First-principles data

HSE06@PBE gives Cd2SeTe(11-20) [P3m1] (film thickness 4.4 Å) a calculated band gap of 2.91 eV.